r2SCAN with semicore states gives an O atom (bonded to 2 In and 1 Zn at 1.93 to 2.13 Å) in amorphous 5:1:6 indium-gallium-zinc oxide (defect-free, quenched sample 4) (remark: such values missed their lab check; a learned potential made the glass) a NQCC C_Q for ¹⁷O of 4.36 MHz.

ωB97M-V//ωB97X-D3(BJ) predicts that gaseous TeO⁺ (cation of: tellurium monoxide) has a 2S+1 (ground state) of 2.

DFT-r2SCAN predicts that the inversion domain boundary of the type IDB* on (10-10) in aluminum nitride in P6₃mc (under 3% tensile strain along the plane's normal, counting the work against that constant stress, repeated every 30 Å) (remark: not checked against measurements) has a calculated band gap reduction of 0.065 eV, a valence band maximum relative to that of the perfect crystal of 0.051 eV and an E_CBM − E_CBM(perfect crystal) of -0.013 eV.

transition-state theory on r2SCAN+rVV10 predicts that the reaction HfCp(NMe2)3 → Hf(C5H5)(NMe2)2* + NMe2* (HfCp(NMe2)3 = (cyclopentadienyl)tris(dimethylamido)hafnium) at a full inhibitor layer of benzenethiol (bound by PhSH → C6H5* + S* + ½ H2; 2.0 per nm²) on clean (110) facet of W (1.48 nm² cell, gas at 10 Pa) (remark: not checked against measurements; the inhibitors move aside, over an unknown barrier; with estimated vibrations) has a log10 of the prefactor of the reaction from the adsorbed state in s⁻¹ at 250 °C of 8.2 and a log10 of the rate constant from the adsorbed state in s⁻¹ at 250 °C of -15.1.

ωB97M-V/SMD//B3LYP-D4 predicts that the aqueous Si etch reaction in which HF aided by acetic acid cleaves the Si-Si bond of the model cluster Si(OH)₃-SiH₃ (3 further explicit waters, etchant at 1 mol/L, its parts already together, associative path) (remark: this method missed its lab check) has an overall free-energy barrier ΔG‡ (25 °C, largest climb from the reactants or any earlier minimum) of 68.1 kJ mol⁻¹ and a decadic logarithm of the Eyring–Polanyi rate per bond in s⁻¹ at 25 °C with the pre-formed etchant complex at 1 mol dm⁻³ of 0.9.

DFT-HSE06 predicts that a Pd interstitial defect (Pdᵢ) in zinc(II) oxide (remark: a lower state may be missing; this method missed its lab check on levels) has an E_ZPL (electron capture, initial charge +2) of 1.66 eV, a reorganization energy for electron capture by the q = +2 defect of 1.48 eV, a mean phonon energy Eph for capture of an electron by the +2 charge state of 44 meV and a classical nonradiative multiphonon (NMP) barrier for electron capture in charge state +2 of 0.01 eV.

PBE0-D3(BJ)//ωB97X-D3(BJ) predicts that the gas-phase dissociative ionization e⁻ + RuMeCl2 → RuMeCl⁺ + Cl + 2 e⁻ (remark: not checked against measurements) has a thermochemical threshold Eth(0 K) of 11.78 eV.

scalar-relativistic MP2 gives an isolated pair of neutral Cr and Lu atoms (lowest electronic state found, relative to the separate atoms) (remark: not checked against measurements) a potential energy of interaction with the atoms 0.35 Å apart of 6282.3 eV, a potential energy of interaction with the atoms 0.4 Å apart of 4254.8 eV, a potential energy of interaction with the atoms 0.45 Å apart of 2942.7 eV, a potential energy of interaction with the atoms 0.5 Å apart of 2089.1 eV, a potential energy of interaction with the atoms 0.6 Å apart of 1121.1 eV and a potential energy of interaction with the atoms 0.7 Å apart of 623.8 eV.